Compound & Case & Theory & Remark & Distance from Cr to C (the 2 nearest C among the neighbors of Cr and of its starting site) [Å] & Distance from Cr to C (the 3rd nearest C among the neighbors of Cr and of its starting site) [Å] & Distance from Cr to Si (the 2 nearest Si among the neighbors of Cr and of its starting site) [Å] & Distance from Cr to Si (the 3rd nearest Si among the neighbors of Cr and of its starting site) [Å] & Distance from Cr to Si (the 4th nearest Si among the neighbors of Cr and of its starting site) [Å] & Distance from Cr to Si (the 5th to 6th nearest Si among the neighbors of Cr and of its starting site) [Å] \\
\hline
zinc-blende carborundum & Cr_C, charge +2, 2 unpaired electrons, Cr relaxed off the site, like an interstitial beside a vacancy & DFT (PBEsol) & from a small supercell, whose images affect the defect strongly & 1.97 & 2.01 & 2.25 & 2.25 & 2.41 & 2.42 \\